## 3C-carborundum, Mg_C center, uncharged defect, magnesium relaxed away from the ideal site, effectively an interstitial with an adjacent vacancy
PBEsol (partly with r2SCAN force constants) + T-matrix and Boltzmann transport results
remark: the same calculation in r2SCAN missed its lab check; may not be converged in the phonon mesh; rough, as it's largely extrapolated to long waves; from a small supercell, whose images affect the defect strongly
phononic thermal conductivity at 300 K with 1 × 10²¹ defects per cubic centimetre: 52.2 W m⁻¹ K⁻¹

## beta-Ga2O3 [C2/m], Be on Ga's site next to Li on Ga's site, in its lowest form at each charge
HSE results
remark: not checked against measurements
(-1/-2) double acceptor level above the valence band: 1.88 eV
linear pressure coefficient of ε(-1/-2) − E_VBM: -19 meV/GPa
pressure coefficient of the energy separation from the (-1/-2) level up to the CBM: 65 meV/GPa

## adlayer of IrCp on Ir(100), slab cell with a surface area of 1.86 nm²
r2SCAN+rVV10//rev-vdW-DF2 results
remark: not checked against measurements
ΔE_f per adsorbate at 0.5 nm^-2 vs. Ir(s), CH4(g), H2(g), mean: 4.27 eV
ΔE_f per adsorbate at 1.1 nm^-2 vs. Ir(s), CH4(g), H2(g), mean: 4.34 eV
ΔE_f per adsorbate at 1.6 nm^-2 vs. Ir(s), CH4(g), H2(g), mean: 4.40 eV
ΔE_f per adsorbate at 2.1 nm^-2 vs. Ir(s), CH4(g), H2(g), mean: 4.43 eV
ΔE_f per adsorbate at 2.7 nm^-2 vs. Ir(s), CH4(g), H2(g), mean: 4.49 eV
ΔE_f per adsorbate at 3.2 nm^-2 vs. Ir(s), CH4(g), H2(g), mean: 4.74 eV

## the aqueous cleavage of the Si-N bond of Si(CH3)3-NHSiH3 (a cluster model of SiCN) by H2PO4⁻, 3 further explicit waters, etchant at 1 mol/L, direct path with no adduct
ωB97M-V/C-PCM//B3LYP-D4 results
remark: this method missed its lab check; the change with temperature is unreliable; ωB97M-V's Si-N barriers are far below those from measured etch rates
log10 k (Eyring, per bond, k in s⁻¹, 80 °C, 1 M etchant): -5.7
log10 k (Eyring, per bond, k in s⁻¹, 160 °C, 1 M etchant): -4.1

## amorphous In-Ga-Zn oxide (In:Ga:Zn = 3:2:1), Ga atom (neighbours O at 1.87, 1.89, 1.95 and 2.20 Å; H at 1.62 Å; nearest metal Zn at 3.03 Å; 1.62 Å from the defect) at an O vacancy holding one H (charge -1; as H on metal; the missing O was bonded to 1 In, 1 Ga and 2 Zn; nearest metals Ga at 1.8 Å, Zn at 1.8 Å, In at 2.4 Å, Zn at 2.4 Å and Ga at 2.6 Å)
HSE06 ΔSCF on r2SCAN geometries results
remark: not checked against measurements; a learned potential made the glass; it may ionize in a larger cell; metals trap two of the electrons, and in HSE06 such forms are almost never as stable as charge +1; without the cell's charged background, about 0.2 eV higher per unit of positive charge
Ga 2p binding energy relative to the average for gallium in the defect-free film: -0.24 eV

## tantalum(III) nitride (TaN) [P-62m], Mg_Ta center, most favorable crystallographically distinct site
RPBE on r2SCAN geometries results
remark: not checked against measurements; may not be converged with the cell's size
heat of solution of magnesium (references: bulk Mg and bulk Ta): 0.41 eV

## bixbyite diindium trioxide [Ia-3], N_O–Sn_In center, charge +1, spin 1/2, on the In site with 6 O at a mean 2.18 Å, about C1 symmetry, nucleus: In with 5 O at 2.09 to 2.24 Å and 1 N at 2.51 Å, 2.51 Å from the atom with the most spin
DD-PBE0 on HSE06 geometries results
indium-115 quadrupole coupling constant eQV_zz/h: -155 MHz
site spin magnetisation (Voronoi-cell integration): 0.013 electrons

## reaction I2* → 2 I* on Si-terminated MnP-type RhSi(011) (axes b < a < c) precovered with 8.8 Cl per nm², slab cell with a surface area of 1.58 nm²
optB88-vdW//rev-vdW-DF2 results
remark: not checked against measurements
surface reaction energy ΔE, each adsorbate in its own cell: -1.16 eV

## hydroxylated α-cristobalite SiO2(101) (single silanols, 4.9 OH/nm²), C atom (in a molecule with no bond to the surface; bonded to 3 H and C; one of 3 alike) of intact adsorbed dicobalt hexacarbonyl tert-butylacetylene, adsorption density 0.61 nm⁻²
r2SCAN on r2SCAN+rVV10 geometries results
Bader atomic charge q(C) in the electronic ground state: -0.02 e
QTAIM charge of C in the presence of the core hole, including the hole's charge: -1.10 e
adsorbate Bader electron gain in the core-hole state (overstates charge transfer): 0.03
initial-state ΔBE(C 1s) range across like atoms (max − min): 0.08 eV

## scission of the Si–O bond in the borosilicate glass model cluster Si(OH)3-OB(OH)2 by aqueous H2F3⁻, 1 M etchant, 3 more waters treated explicitly, associative channel
ωB97M-V/SMD//B3LYP-D4 results
remark: this method missed its lab check
Gibbs free energy of association of the separated reactants into the reactant complex at 25 °C: 5.4 kJ mol⁻¹
relative Gibbs energy of TS1 (Si-F formation, 25 °C, separated reactants taken as zero): 34.3 kJ mol⁻¹
Gibbs free energy of the intermediate (adduct) relative to the separated reactants at 25 °C: 20.5 kJ mol⁻¹
ΔG(TS2, Si–O cleavage + 2 H transfers) vs. separated reactants at 25 °C: 29.5 kJ mol⁻¹
G_rel of the product complex (25 °C, reference: infinitely separated reactants): -13.3 kJ mol⁻¹

## antipolar o-HfO2 (Pbca) with 12.5% Al cation substitution compensated by 3.12% vacancies on the O sublattice, in-plane lattice fixed to the polar phase's (111) plane at 0% biaxial strain, most stable orientation of this phase, one Hf28Al4O62 special quasirandom structure
r2SCAN+rVV10 results
crystal volume per cation-sublattice site: 32.42 Å³
mean of the two in-plane normal stresses (positive in tension): 3.3 GPa

## alpha-gallium mononitride, Sn_Ga–Va_N center, charge +1, spin 1/2, about C1 symmetry, nucleus: Ga with 3 N at 1.92 to 1.94 Å, 3.4 Å from the atom with the most spin
r2SCAN on HSE06 geometries results
⁶⁹Ga quadrupolar coupling constant C_Q: 48.4 MHz
site spin magnetisation (Voronoi-cell integration): 0.127 electrons

## Mo(110), with half a layer of O in threefold hollows (2×1), one impact of a neutral 15 eV Ar atom, incident along the normal, aimed at a point 0.1 Å from the middle of the widest gap between the top atoms, on a line that passes 1.57 Å from Mo 0.1 Å below the top and 1.60 Å from Mo 0.1 Å below the top, slab at 0 K, depths below the host's highest atom, negative above it
r2SCAN molecular dynamics results
remark: one trajectory, not a mean
potential energy change ΔV at 57.1 fs along the trajectory: 7.53 eV
potential energy change ΔV at 78.1 fs along the trajectory: 8.06 eV
potential energy change ΔV at 96.1 fs along the trajectory: 8.07 eV
potential energy change ΔV at 111.1 fs along the trajectory: 7.97 eV
potential energy change ΔV at 126.1 fs along the trajectory: 8.51 eV
potential energy change ΔV at 141.1 fs along the trajectory: 8.22 eV

## substitutional F on the O site in amorphous In-Zn-O (In:Zn = 1:5), O site originally coordinated by four Zn atoms at 1.96, 1.99, 2.01 and 2.09 Å
HISS results
remark: a learned potential made the glass; not checked against measurements; one site in one model; includes a lasting rearrangement of the glass
incorporation energy of ½F2 into the O vacancy (initial charge 0, final charge +1, Fermi energy at the CBM, negative if exothermic): -5.21 eV
incorporation energy of ½F2 into the O vacancy (initial charge +2, final charge +1, Fermi energy at the CBM, negative if exothermic): -5.17 eV

## amorphous Zn2SiO4, reaction Zn-O + H2 → Zn-H + H-O of one molecule with one Zn-O bond, at one 1.94 Å bond picked as typical, with the attacked Zn bonded to 4 O, and the leaving O to 1 Si and 2 Zn at angles of 101° and 134° to the bond
transition-state theory on r2SCAN+rVV10 results
remark: not checked against measurements; a learned potential made the glass; other bonds change too; the search is unsure in glasses with a metal; reducing the cations instead may be far more favourable; no tunnelling or back reaction
base-10 logarithm of the unimolecular rate constant in s⁻¹ for reaction of the pre-reactive complex at 400 °C: 2.7
log₁₀ of the pseudo-first-order rate constant per bond in s⁻¹, in equilibrium with gas at 1 bar and 400 °C: -7.0
base-10 logarithm of the unimolecular rate constant in s⁻¹ for reaction of the pre-reactive complex at 900 °C: 6.7
log₁₀ of the pseudo-first-order rate constant per bond in s⁻¹, in equilibrium with gas at 1 bar and 900 °C: -1.2

## monoclinic zirconium(IV) oxide [P2_1/c], vanadium substituting for zirconium, spin magnetic moments of 1 and 0 μB in charge states +2 and +1, respectively
HSE results
remark: the same atoms are lower as another defect; such values missed their lab check
effective phonon frequency ħΩ for charge state +2 in the +2/+1 configuration coordinate diagram: 33 meV
relaxation energy in charge state +1, from the equilibrium geometry of charge state +2: 1.26 eV
S_HR in charge state +1, from the geometry of charge state +2: 30
effective phonon frequency ħΩ for charge state +1 in the +2/+1 configuration coordinate diagram: 38 meV
emission FWHM at 0 K for electron capture in charge state +2: 0.58 eV

## the gas-phase dissociation WOCl4(AsH3) → WCl4(AsH3) + O
CCSD(T)//ωB97X-D3(BJ) results
remark: not checked against measurements; some of this molecule's thresholds have a large triples correction
bond strength (BDE, 0 K): 5.89 eV

## gaseous CrO2Et2, name: diethyldioxochromium
G0W0@ωB97X-D3(BJ)//ωB97X-D3(BJ) results
remark: not checked against measurements
negative of the energy of occupied level 1 relative to vacuum, counted from the highest, degenerate levels grouped: 10.3 eV
negative of the energy of occupied level 2 relative to vacuum, counted from the highest, degenerate levels grouped: 10.6 eV
negative of the energy of occupied level 3 relative to vacuum, counted from the highest, degenerate levels grouped: 10.9 eV
negative of the energy of occupied level 4 relative to vacuum, counted from the highest, degenerate levels grouped: 12.4 eV
negative of the energy of occupied level 5 relative to vacuum, counted from the highest, degenerate levels grouped: 12.5 eV
negative of the energy of occupied level 6 relative to vacuum, counted from the highest, degenerate levels grouped: 12.7 eV

## gaseous AlCpH2, name: (cyclopentadienyl)dihydridoaluminium
G0W0@ωB97X-D3(BJ)//ωB97X-D3(BJ) results
remark: not checked against measurements
negative of the energy of occupied level 8 relative to vacuum, counted from the highest, degenerate levels grouped: 18.0 eV
negative of the energy of occupied level 9 relative to vacuum, counted from the highest, degenerate levels grouped: 18.5 eV
negative of the energy of occupied level 10 relative to vacuum, counted from the highest, degenerate levels grouped: 23.1 eV
negative of the energy of occupied level 11 relative to vacuum, counted from the highest, degenerate levels grouped: 27.7 eV

## amorphous In-Zn oxide (In:Zn = 2:1), O atom (bonded to 3 In; 3.10 Å from the defect) at an O vacancy (charge 0; the missing O was bonded to 3 In and 1 Zn; nearest metals In at 1.6 Å, In at 2.1 Å, In at 2.4 Å, Zn at 2.7 Å and In at 3.7 Å)
LAK on r2SCAN geometries results
remark: such values missed their lab check; a learned potential made the glass; it may ionize in a larger cell
nuclear quadrupole coupling constant C_Q of ¹⁷O: 3.49 MHz

## a-In–Ga–Zn–O with cation ratio In:Ga:Zn = 2:3:1, O atom (bonded to 2 Ga and 1 Zn; 3.21 Å from the defect) at an O vacancy holding two H (charge +2; as one H on metal and a hydroxyl; the missing O was bonded to 1 In, 2 Ga and 1 Zn; nearest metals Ga at 1.8 Å, Ga at 2.3 Å, In at 2.4 Å, Zn at 2.8 Å and Ga at 3.4 Å)
HSE06 on r2SCAN geometries results
remark: such values missed their lab check; a learned potential made the glass
nuclear quadrupole coupling constant C_Q of ¹⁷O: 5.88 MHz

## a-In–Ga–Zn–O with cation ratio In:Ga:Zn = 1:4:1, metal with a share of the trapped electrons at an O vacancy holding one H (charge -1; with two electrons trapped on metals)
LAK ΔSCF on r2SCAN geometries results
remark: not checked against measurements; a learned potential made the glass; without the cell's charged background, about 0.2 eV higher per unit of positive charge; some sites may ionize in a larger cell; some sites include a lasting rearrangement of the glass; most sites are probably less stable than at charge +1
In 3d BE shift vs. the defect-free film's In mean (lowest of 11 In sites): -1.35 eV
ΔBE(In 3d) relative to the In mean in the defect-free film (max of 11 In sites): 0.12 eV
mean In 3d core-level binding-energy shift over the 5 sites bonded to 4 O (relative to the In mean in the defect-free film): -0.33 eV
mean In 3d core-level binding-energy shift over the 3 sites bonded to 5 O (relative to the In mean in the defect-free film): -0.86 eV
mean shift in Zn 2p core-electron binding energy (ΔCEBE) across 4 sites where the atom is zinc, measured from that element's average in the defect-free film: -0.08 eV
Zn 2p BE shift vs. the defect-free film's Zn mean (lowest of 4 Zn sites): -0.57 eV

## one Br atom on suspended graphene with a hexavacancy whose 6 rim carbons are each passivated by one H
transition-state theory on rev-vdW-DF2 on r2SCAN+rVV10 geometries results
remark: not checked against measurements; the atom probably desorbs more easily than it passes; rough, by a factor of ten or more; no tunnelling
log₁₀ of the rate in s⁻¹ of crossing the membrane's permeation barrier from the landing site (T = 25 °C): -26.7
log₁₀ of the rate in s⁻¹ of crossing the membrane's permeation barrier from the landing site (T = 400 °C): -5.4

## amorphous Ga-Zn oxide (Ga:Zn = 1:5), Zn atom (bonded to 4 O; 2.27 Å from the defect) at an O vacancy (charge +2; the missing O was bonded to 5 Zn; nearest metals Zn at 2.3 Å, Zn at 2.3 Å, Zn at 2.4 Å, Zn at 2.6 Å and Zn at 2.7 Å)
HSE06 on r2SCAN geometries results
remark: such values missed their lab check; a learned potential made the glass; includes a lasting rearrangement of the glass; the sign means little, as η is near 1
QCC C_Q for Zn-67: -14.1 MHz

## diamond (carbon), Al_C–Va_C center, charge 0, spin 1/2, about Cs symmetry, nucleus: C with 4 C at 1.54 to 1.56 Å, 2.46 Å from the atom with the most spin
HSE results
smallest-magnitude principal value of the ¹³C hyperfine tensor: 9.71 MHz
A(¹³C) principal value (second largest in magnitude): 9.97 MHz
principal ¹³C hyperfine coupling constant of largest magnitude: 18.6 MHz
core contribution to A_iso(¹³C): -2.91 MHz

## the reaction SiH3N(CH3)2* → SiH2N(CH3)2* + H* on Si-terminated CoSi2(111) precovered with 0.7 iPr-dad per nm², 1.49 nm² cell, iPr-dad: 1,4-diisopropyl-1,4-diazabutadiene
rev-vdW-DF2 results
remark: this method missed its lab check on clean surfaces' barriers; it may split as it lands; the saddle is mainly another motion than the bond's breaking
activation barrier relative to the adsorbed reactant: 0.53 eV

## Ta4N5 [I4/m], Ga_Ta center
optB86b-vdW on r2SCAN geometries results
remark: not checked against measurements
heat of solution of gallium (references: bulk Ga and bulk Ta): 3.28 eV

## reaction of SiF4 with CH3SH to form SiF3SCH3 and HF in the gas phase
transition-state theory with Eckart tunneling on ωB97M-V//ωB97X-D3(BJ) results
remark: this method missed its lab check on rates
log₁₀[k_∞(100 °C)/(cm³ molec⁻¹ s⁻¹)]: -34.9
log₁₀[k_∞(200 °C)/(cm³ molec⁻¹ s⁻¹)]: -30.5
log₁₀[k_∞(300 °C)/(cm³ molec⁻¹ s⁻¹)]: -27.5
log₁₀[k_∞(400 °C)/(cm³ molec⁻¹ s⁻¹)]: -25.4

## non-crystalline In-Zn oxide of metal composition In:Zn = 5:1, In atom (with a share of the trapped electrons; neighbours O at 2.10, 2.15, 2.19, 2.33 and 2.60 Å; nearest metal In at 3.10 Å; 1.85 Å from the defect) at an O vacancy (charge 0; the missing O was bonded to 3 In; nearest metals In at 1.7 Å, In at 1.8 Å, In at 2.1 Å, In at 3.5 Å and In at 3.8 Å)
LAK on r2SCAN geometries results
remark: such values missed their lab check, which had only other elements; a learned potential made the glass; it may ionize in a larger cell
¹¹⁵In NMR quadrupolar coupling parameter C_Q: 236 MHz
η_Q: 0.46

## nickel (Ni) [Fm-3m], (2 2 3) surface plane, vicinal to (111), no surface reconstruction
r2SCAN+rVV10 on rescaled PBEsol geometries results
remark: not checked against measurements
work function: 4.77 eV
experimental value: Ni (fcc, Fm-3m): work function = 5.15 eV

## the aqueous cleavage of the Ti-N bond of TiF3-NH2 (a cluster model of the oxidised surface of a nitride of Ti) by HF2⁻, 3 further explicit waters, etchant at 1 mol/L, a path on which the metal first binds the new group
PBE0-D3(BJ)/SMD//B3LYP-D4 results
remark: this method missed its lab check; another path, with a much lower barrier, may be taken instead; the metal has fewer neighbors than in many solids, so may react far more easily than its film; the metal may hold too few waters; ωB97M-V's barriers on metals are below measured ones
ΔG‡ at 25 °C (maximum rise in G from the reactants or any prior minimum): 45.8 kJ mol⁻¹
log10 k (Eyring, per bond, k in s⁻¹, 25 °C, 1 M etchant): 4.8

## Bi3SbTe6 [R-3m], Mg_i center, ordered alloy
r2SCAN+rVV10 results
nearest-neighbour Mg–Te distance, charge state +2: 2.91 Å